1. tetragonal ordered BeCd0.5Hg0.5Se2 (#82): MACE-MPA-0+D3(BJ) (machine-learned potential) elastic constant C44 37.34 GPa, Poisson's ratio (Voigt–Reuss–Hill average) 0.321, aggregate compressional wave velocity VP 4.030 km s⁻¹, polycrystalline transverse sound velocity 2.070 km s⁻¹, Debye temperature from elastic constants 246.4 K
2. cubic Na6OTe2 (#225): r2SCAN meta-GGA theoretical minimum direct band gap 1.374 eV
3. orthorhombic HfNi5 intermetallic (#65): r2SCAN meta-GGA (remark: without LO-TO splitting) highest phonon wavenumber at q = 0 (without LO–TO splitting) 266 1/cm
4. orthorhombic MgY2Al intermetallic (#71): HSEsol density of states within about 0.4 eV of the Fermi energy 0.456 states/eV per atom
5. tetragonal Sr2Mn2OTe2F2 (#139): DFT (PBEsol) polycrystalline shear modulus in the Voigt-Reuss-Hill approximation 32.80 GPa, Hill-averaged Young's modulus 83.00 GPa, max. atomic spin moment ms 3.778 Bohr magnetons, Poisson's ratio (Voigt–Reuss–Hill average) 0.265, aggregate compressional wave velocity VP 4.242 km s⁻¹, polycrystalline transverse sound velocity 2.398 km s⁻¹
6. rhombohedral ordered In0.2Ga0.8P (#160), +2% [0001] uniaxial strain, lateral dimensions fixed: r2SCAN meta-GGA mean NN distance 2.400 Å, shortest Ga–neighbor distance in the first coordination shell 2.378 Å, maximum first-shell bond length around gallium 2.398 Å
7. hexagonal manganese gallium carbide (Mn2GaC) (#194), in the unit cell of Mo2GaC: HSE06 hybrid DFT theoretical electronic band gap 0.00 eV
8. rhombohedral ordered Mg0.25Cd0.75S (#160): r2SCAN meta-GGA unit-cell parameter a 4.119 Å, lattice constant c 40.35 Å, density 4.116 g/cm^3, mean NN distance 2.508 Å
9. hexagonal yttrium zirconium tin carbide (YZrSnC) (#186): rVV10 mean atomic volume 20.4 Å³/atom
10. PdTe5 (P2/m): r2SCAN meta-GGA shortest Te–neighbor distance in the first coordination shell 2.712 Å, maximum first-shell bond length around tellurium 3.510 Å
11. monoclinic Be2F3I (#8): r2SCAN+D3(BJ) theoretical minimum direct band gap 5.573 eV
12. trigonal lanthanum lutetium oxide (La3LuO6) (#156): DFT (PBEsol) minimum optical phonon frequency ω_min at the Γ point (imaginary modes negative) 59.09 1/cm
13. orthorhombic Ti3In5 intermetallic (#47): DFT (PBEsol) enthalpy of formation -0.16 eV per atom
14. rhombohedral CoIr3Sb4S4 (#146): SevenNet-0 (machine-learned potential) mean atomic volume 18.4 Å³/atom
15. HfRu2As2 (I4/mmm), on the lattice of HfRu2P2: MS-PBEl density of states within about 0.2 eV of the Fermi energy 0.325 states/eV per atom
16. LaSrMgIn (F-43m): vdW-DF-cx (remark: doubtful: it includes the strain energy of another functional's geometry) enthalpy of formation -0.32 eV per atom